Q: What does GGA-PBEsol give for the band of the antisymmetric deformation of CH3 bonded to Si (mixed with the umbrella of CH3 bonded to N; 7 modes per cell) at the reacting site after the step SiMe3(NMe2) → SiMe3* + NMe2* on bare Au(111) (1.2 nm² cell) (remark: not checked against measurements; the real surface's full reconstruction is left out; the product may have lower forms)?
A: The infrared intensity (per cell, field normal to the surface) is 3.2 km/mol.

Task: estimate the HSE result for the (Au_{Si} + Te_{Si}) complex in diamond cubic silicon (charge +1, spin 1, about C3v symmetry, nucleus: Si with 3 Si at 2.32 to 2.34 Å and 1 Au at 2.40 Å, 2.4 Å from the atom with the most spin, mean of 3 alike) (remark: the ground state is unsure; the isotropic part lacks core polarization).
Answer: isotropic ²⁹Si hyperfine coupling a -40.7 MHz and axial ²⁹Si hyperfine coupling b (A∥ = a + 2b) -15.5 MHz